{"compound": "rhombohedral Fe2La2Ni15", "space_group": "R-3m, No. 166", "method": "r2SCAN meta-GGA", "DOS at the Fermi level [per eV per atom]": 0.88}